Crystal; Symmetry; System; Functional; Remark; Result
Zr2AgCu; P4/mmm; -; HSE06; -; "electronic density of states near the Fermi level (within about 0.2 eV) 0.848 states/eV per atom; Fermi velocity averaged over the Fermi surface 4.872 10⁵ m/s; elastic constant C11 76.26 GPa; elastic constant C12 130.0 GPa; elastic constant C13 96.57 GPa; elastic constant C33 139.7 GPa"
SrZn₂SnSi; I4mm; constrained to the SrZn₂GaSi lattice; r2SCAN; -; "electronic density of states near the Fermi level (within about 0.2 eV) 0.214 states/eV per atom; intraband plasma frequency ωp (isotropic average) 4.032 eV; Drude ħω_p (ab-plane component) 4.489 eV; Drude plasma frequency for light polarized along c 2.907 eV; direction-averaged resistivity scaling figure of merit (ρ0λ) 27.53 10⁻¹⁶ Ω m²; (ρλ)_ab 23.14 10⁻¹⁶ Ω m²"
SrFeF6; R-3; -; PBEsol+SOC; doubtful: the average over energy may be far from the value at the Fermi level itself, and can even change the other way; electronic density of states near the Fermi level (within about 0.2 eV) 0.921 states/eV per atom
Mg₆Pd₂Zn; P3̄m1; -; HISS; -; electronic density of states near the Fermi level (within about 0.2 eV) 0.247 states/eV per atom